Computed values

Crystal	Symmetry	System	Method	Remark	CBM depth below vacuum [eV]
ordered Cd₀.₇₅Zn₀.₂₅S₀.₅Se₀.₅(010) slab	Amm2	t_film = 5.3 Å	r2SCAN meta-GGA	-	3.64
diindium pentatelluride	C2/m	freestanding sheet, 2-layer slab	HISS	-	3.86
KCaBiI₆(112̄0) slab	P312	t_film = 15.8 Å	HSE06 hybrid DFT	-	3.87
SiTe	Cmc21	sheet, 1 layer	SCAN+rVV10	-	3.86
CaSb2O4	C2/m	sheet, 1 layer	HSE06+D3(BJ)	-	1.59
barium hexafluorosilicate(110) slab	Fm3̄m	t_film = 6.0 Å	r2SCAN meta-GGA	-	1.70
In₃Te₂(112̄0) slab	R3̄m	t_film = 4.3 Å	HISS	doubtful	4.75
tetragonal scheelite bismuth vanadate(101) slab	-	t_film = 14.0 Å	PBEsol+U	-	3.40